Calculated properties

Formula & Symmetry & System & Theory & Remark & Result & observed \\
\hline
CrB-type YGe & - & - & rSCAN & - & density of states within about 0.2 eV of the Fermi level 0.459 states/eV per atom; mean Fermi velocity 4.949 10⁵ m/s & - \\
monoclinic V$_{2}$Mg$_{2}$O$_{7}$ & C2/m & - & r2SCAN+D3(BJ) & - & calculated smallest direct gap 3.066 eV & - \\
Nb5Pb3 & Cmmm & - & GGA-PBEsol & - & lowest optical phonon at the zone centre (negative if imaginary) 51.75 cm⁻¹ & - \\
HfTi3Rh4As4 & P-43m & - & r2SCAN+rVV10 & - & volume 17.0 Å³/atom & - \\
monoclinic In2AlGaS4 & #8 & - & r2SCAN+D3(BJ) & - & static dielectric constant 25.1 & - \\
cubic Zn$_{2}$AuTi & F$\bar{4}$3m & lattice parameters set to TiPdZn$_{2}$ values & LAK & - & density of states within about 0.2 eV of the Fermi level 0.455 states/eV per atom; mean Fermi velocity 4.368 10⁵ m/s & - \\
trigonal Al$_{4}$Ga$_{2}$P$_{3}$N$_{3}$ & P3m1 & - & DFT-LDA & doubtful: it includes the strain energy of another functional's geometry & formation energy -0.80 eV/atom & - \\
TaWNb2P4 & Fmm2 & - & r2SCAN meta-GGA & - & electron-phonon coupling constant λ 0.205; electrons' mean free path at 300 K 11.71 nm & - \\
hexagonal Ti$_{4}$C$_{2}$PS & P$\bar{6}$m2 & - & SOGGA11 & - & formation energy -1.34 eV/atom & - \\
B2 InLa & - & - & SCAN & - & density of states within about 0.2 eV of the Fermi level 0.509 states/eV per atom; mean Fermi velocity 4.111 10⁵ m/s & - \\
hexagonal IrSb & P6$_{3}$/mmc & ε_[1$\bar{1}$00] = +2.4%, uniaxial & HSE06 hybrid DFT & - & calculated band gap 0.00 eV & - \\
tetragonal AcSBr & P4/nmm & - & GGA-PBEsol & - & hole mass (harmonic mean over directions) 0.849 m_e; shear modulus (Hill average) 18.06 GPa; Young's modulus (Hill average) 48.45 GPa; elastic constant C11 75.68 GPa; elastic constant C12 52.97 GPa & - \\
trigonal Cd$_{3}$MgTe$_{4}$ & P3m1 & - & HSE06 hybrid DFT & - & volume 34.9 Å³/atom & - \\
K2CrH5 & P4/mmm & - & DFT-LDA & not the ground state & net magnetic moment 0.38 μB/atom & - \\
wurtzite ZnO & P6$_{3}$mc & applied [0001]–[1$\bar{1}$00] shear of +6.75% & rSCAN & - & calculated smallest direct gap 1.215 eV & unstrained ZnO (wurtzite, P63mc): band gap 3.4 eV (300 K) \\
Ag2ZnGeS4 & Pc & - & PBEsol+D3(BJ) & - & mean electron effective mass 0.16 m_e & - \\
Hg3Sn2Se2Te3 & R3m & - & optB88-vdW & - & density of states within about 0.2 eV of the Fermi level 0.334 states/eV per atom & - \\
rhombohedral RuPdF$_{6}$ & R$\bar{3}$ & -1% equibiaxial strain in (0001) & GGA-PBEsol & - & energy relative to the unstrained cell 0.321 meV/atom; mean in-plane stress, positive in tension -0.455 GPa & - \\
InGaPSb & R3m & - & r2SCAN meta-GGA & - & density 5.112 g/cm³; mean distance to the nearest neighbour 2.575 Å; lattice constant a 4.253 Å; lattice constant c 41.97 Å; mean distance from the Ga site to its 4 nearest neighbours 2.597 Å & - \\
rhombohedral NbHfPb$_{2}$O$_{6}$ & R3m & - & HSE06 hybrid DFT & doubtful: a missing or small moment may come from starting with too little spin, or none & density of states within about 0.2 eV of the Fermi level 0.403 states/eV per atom & - \\
orthorhombic LiNaO & Cmmm & - & HISS & doubtful: the cell and its end members may not have kept one structure & energy of mixing from Li2O and Na2O in the P42/mnm structure 36.06 meV/atom & - \\
rhombohedral AuNb$_{2}$C & R$\bar{3}$m & +1.5% equibiaxial strain in (10$\bar{1}$0) & MACE-MPA-0 (machine-learned potential) & without LO-TO splitting & highest zone-center phonon frequency 458 cm-1 & - \\
LaPdGa2Si & Imm2 & - & HSE06 hybrid DFT & - & density of states within about 0.2 eV of the Fermi level 0.193 states/eV per atom; shear modulus (Hill average) 50.87 GPa; Young's modulus (Hill average) 130.7 GPa; Poisson's ratio (Hill average) 0.285; longitudinal speed of sound in a polycrystal 4.835 km/s; transverse speed of sound in a polycrystal 2.652 km/s & - \\
monoclinic ZrSe$_{3}$ & P2$_{1}$/m & +3% biaxial strain in (001), no Poisson relaxation & HSE06+D3(BJ) & - & calculated smallest direct gap 1.475 eV; energy relative to the unstrained cell 17.87 meV/atom; mean in-plane stress, positive in tension 3.954 GPa & - \\